First-principles data

Crystal, Symmetry, Case, Theory, Result
NaK2H2F, Cm, -2.4% biaxial strain in the (001) plane, GW (G0W0@r²SCAN), calculated direct band gap 6.543 eV
Cu2Sr, Fd-3m, -, DFT-PBEsol, V/N 18.6 Å³/atom
TaCuAg2Te4, P-42m, -, r²SCANh, calculated bandgap 1.90 eV
Ca2PtGaN, P4/mmm, -, HSE12+SOC, density of states N(E) averaged over approximately EF ± 0.2 eV 0.308 states/eV per atom
W2Mo, Cmme, on the lattice of TaW2, DFT-r2SCAN, electron-phonon coupling parameter 0.337; electron MFP at 300 K 13.57 nm
ordered Hf0.25Zr0.75Se1.5Te0.5, P3m1, -1.5% biaxial strain in the (0001) plane, rVV10, calculated bandgap 0.00 eV
NiAu2CuSn2, Immm, at 16 GPa, vdW-DF, density of states N(E) averaged over approximately EF ± 0.2 eV 0.403 states/eV per atom
Mg9InSn2, P4/mmm, -, DFT-HSE06, density of states N(E) averaged over approximately EF ± 0.4 eV 0.324 states/eV per atom
WK2RbS4, I-42m, -, MS-B86bl, E_f -0.91 eV per atom
CuHg2InSe4, I-4, -, SevenNet-l3i5 (machine-learned potential), "C44 21.94 GPa; ν_VRH 0.349; speed of sound (longitudinal, polycrystalline) 3.228 km s⁻¹; polycrystalline shear wave velocity 1.554 km s⁻¹; Debye temperature from elastic constants 171.2 K"
Tl2CaI4, C2/m, -, DD-PBE0, calculated bandgap 3.61 eV
ordered WTiS3.5Se0.5, P3m1, -, rVV10, C33 55.35 GPa; C44 8.34 GPa; ν_VRH 0.283